Simulation summary

At the LAK level, the (11-20) Mg2 Pb3 S4 Se1 surface [R-3m] (4.0 Å thick) shows an ionisation energy of 5.50 eV.

At the DFT (PBEsol) level, the (001) Ag1 Ca1 La1 Te3 surface [P21/m] (9.5 Å thick) shows an ionisation energy of 4.91 eV.

According to HSE06 hybrid DFT, the (010) Cd5 S2 Se2 Te1 surface [Cm] (4.3 Å thick) has an ionisation energy of 6.31 eV.

At the HSE06 hybrid DFT level, the (010) Cd2 Se1 Te2 Zn1 surface [Cm] (6.6 Å thick) shows an ionisation energy of 5.91 eV.

According to HSE06 hybrid DFT, the (010) ordered Mg0.5Cd0.5Te surface [Cm] (4.6 Å thick) has an ionisation energy of 6.19 eV.

At the r2SCAN meta-GGA level, the (100) Ge1 O2 surface [Pnma] (7.2 Å thick) shows an ionisation energy of 6.75 eV.

At the HISS level, the (010) Bi1 In1 Te1 surface [Pnma] (6.7 Å thick) shows an ionisation energy of 4.75 eV.

According to DFT (PBEsol), the (010) As1 Ca1 Zn1 surface [C2/m] (4.2 Å thick) has an ionisation energy of 3.12 eV.

At the HSE06 hybrid DFT level, the (010) surface of CsRbTlBi [Imm2] (9.4 Å film) shows an ionisation energy of 2.34 eV.

According to HSEsol, an ultrathin sheet of Bi2 I2 S1 Se1 [Pm] (3-layer stack) (remark: doubtful) has an ionisation energy of 6.34 eV.

According to DFT (PBEsol), the (11-20) surface of CsPbBiCl6 [P312] (7.3 Å film) has an ionisation energy of 6.75 eV.

At the r2SCAN meta-GGA level, the (100) As2 In5 P1 Sb2 surface [I-4m2] (4.4 Å thick) shows an ionisation energy of 4.88 eV.

According to rVV10, a sheet of Pb2CdO2I2 [C2/m] (2 layers) has an ionisation energy of 5.77 eV.

At the DFT (PBEsol) level, the (110) surface of MnCoO4 [Imma] (8.0 Å film) (remark: doubtful) shows an ionisation energy of 5.89 eV.

According to HSE06 hybrid DFT, the (110) B1 Cu1 O2 surface [I-42d] (15.2 Å thick) has an ionisation energy of 5.77 eV.

According to sX-LDA, the (100) surface of Li2AgAsS4 [I-42m] (8.3 Å film) has an ionisation energy of 6.48 eV.